Computed values

When apatite-type As3FO12Sr5 is calculated with r²SCAN, the highest polar longitudinal frequency is 877 cm-1.

When α-vanadium pentoxide (calculated at 600 K) is calculated with r²SCAN+rVV10, the lattice thermal conductivity (a) is 5.5 W/(m K), the lattice thermal conductivity (b) is 3.4 W/(m K) and the lattice thermal conductivity (c) is 2.0 W/(m K).

We ran r²SCAN+rVV10 on In3AsTeSe2 (space group Cm) (remark: without LO-TO splitting) and found that its highest zone-center phonon frequency is 235 cm-1.

We ran HSE on In2O7Sn2 (space group Fd-3m) and found that its electronic permittivity is 4.26, its refractive index is 2.06, its birefringence is 0.000, its reflectance below the gap is 0.120 and its electronic polarisability is 16.6 Å³ per formula unit.

We ran r²SCAN with spin–orbit coupling on holes in CaF6Sn (space group R-3) (remark: The holes are so heavy that they may hop rather than move in bands, which the calculation assumes) and found that its Seebeck coefficient at 300 K (doping 1e+18 per cm³) is 878 μV/K, its Seebeck coefficient at 300 K (doping 1e+19 per cm³) is 679 μV/K, its Seebeck coefficient at 300 K (doping 1e+20 per cm³) is 481 μV/K and its Seebeck coefficient at 300 K (doping 1e+21 per cm³) is 284 μV/K.

We ran r²SCAN on Ge2LaPd2 (space group I4/mmm) and found that its phonon energy below which half of the resistivity at 77 K lies is 7.1 meV.

We ran r²SCAN on alpha-rhombohedral boron and found that its hole Frohlich coupling is 0.012, its hole polaron binding is 1.1 meV, its hole polaron mass is 0.28 m_e and its mean longitudinal polar phonon is 95 meV.

When Cu2Na2O11Si4 (space group P-1) is calculated with r²SCAN and HSE06, the highest polar longitudinal frequency is 1234 cm-1.

When K2O3Pb2 (space group I2_13) is calculated with r²SCAN, the nearest neighbours (Pb–O) is 2.18 Å and the nearest neighbours (K–O) is 2.83 Å.

We ran HSE06 with spin–orbit coupling on holes in AlSeSn (space group R-3m) and found that its Seebeck coefficient at 900 K (doping 1e+18 per cm³) is -30 μV/K, its Seebeck coefficient at 900 K (doping 1e+19 per cm³) is -30 μV/K, its Seebeck coefficient at 900 K (doping 1e+20 per cm³) is -21 μV/K and its Seebeck coefficient at 900 K (doping 1e+21 per cm³) is 26 μV/K.

We ran r²SCAN on La3O6Sc (space group Cmc2_1) and found that its strongest infrared line is 263 cm-1, its strongest infrared line's intensity is 900 km/mol, its total infrared intensity is 8973 km/mol and its highest polar longitudinal frequency is 647 cm-1.

When defect chalcopyrite HgGa2S4 (space group I-4) is calculated with r²SCAN, the largest shear thickness coupling k2 is 3.8 %, the largest clamped film e31f is 0.38 C/m² and the largest harvesting figure is 1.4 GPa.

When Sc2Te3 (space group Immm) (at 600 K) is calculated with r²SCAN+rVV10, the median speed (heat carriers along the worst direction) is 1.5 km/s and the median lifetime (heat carriers along the worst direction) is 18 ps.

We ran r²SCAN on ZnSnF4 (space group P-1) and found that its vibrational free energy (50 K) is 40 meV/atom, its vibrational free energy (100 K) is 37 meV/atom, its vibrational free energy (200 K) is 20 meV/atom, its vibrational free energy (298 K) is -6 meV/atom, its vibrational free energy (600 K) is -127 meV/atom and its vibrational free energy (1000 K) is -346 meV/atom.

We ran HSE06 with spin–orbit coupling on holes in Ca3BN3 (space group P4/mmm) and found that its highest power factor over relaxation time (300 K) is 14 ×10¹⁰ W/(m K² s), its highest power factor over relaxation time (600 K) is 28 ×10¹⁰ W/(m K² s) and its highest power factor over relaxation time (900 K) is 40 ×10¹⁰ W/(m K² s).

We ran r²SCAN+U on Mg2O4V (space group I4_1/amd) and found that its volume is 10 Å³/atom.